First-principles data

Crystal	Space group	Case	Method	Result
cubic PdCr2Te4	Fd-3m, #227	-	r2SCAN+rVV10	local magnetic moment on Pd -0.17 Bohr magnetons; local magnetic moment on Cr 3.08 Bohr magnetons; local magnetic moment on Te -0.14 Bohr magnetons
orthorhombic Li2HgSI2	Cmc2_1, #36	-	r2SCAN+rVV10	energy offset between the first and second valence bands 0.00 eV
tetragonal Sr2NiPt4Si3	P-4m2, #115	-	r²SCAN	absolute value of the spin moment μS at the Ni site (SOC included) 0.56 Bohr magnetons
La2Ni9Si	Cmmm	-	r²SCAN	enthalpy of formation -0.37 eV/atom
CaPuF6	R-3m	-	r2SCAN+U	local magnetic moment on Pu 3.51 Bohr magnetons
tetragonal CaMg8Ni4	I4/mmm, #139	-	r²SCAN	calcium electric field gradient (Vzz) 0.99 ×10²¹ V/m²; (Vxx − Vyy)/Vzz at the Ca site 0.00; magnitude of the Ca quadrupole coupling constant 0.973 MHz; highest pure quadrupole resonance frequency of calcium 0.208 MHz; nickel electric field gradient (Vzz) -3.69 ×10²¹ V/m²; (Vxx − Vyy)/Vzz at the Ni site 0.08
beta-bismuth(I) iodide	C2/m, #12	-	r2SCAN+rVV10	Bi–Bi nearest-neighbor distance 3.03 Å; nearest-neighbour Bi–I distance 3.11 Å
hexagonal RbPbSb	P6_3mc, #186	121Sb Mössbauer spectrum	r2SCAN+rVV10	antimony isomer shift referenced to InSb -0.42 mm/s; nuclear quadrupole coupling constant of antimony 6.03 mm/s; antimony electric field gradient (Vzz) -13.7 ×10²¹ V/m²; (Vxx − Vyy)/Vzz at the Sb site 0.00
triclinic Bi3O2(AsO4)2	P-1, #2	-	HSE	computed band gap 2.20 eV
monoclinic InTaVO6	C2/c, #15	-	r2SCAN+U	nearest-neighbour V–O distance 1.87 Å; nearest-neighbour Ta–O distance 1.96 Å; nearest-neighbour In–O distance 2.17 Å
orthorhombic CaLaCuSi3	Fmmm, #69	-	r²SCAN	color coordinate L* 72; CIELAB a* -3; CIELAB yellow-blue coordinate b* -1; C* (CIELAB color) 3
cubic Cs2NiF6 (caesium hexafluoronickelate(IV))	Fm-3m, #225	-	r2SCAN+U	nearest-neighbour Ni–F distance 1.78 Å; nearest-neighbour Cs–F distance 3.18 Å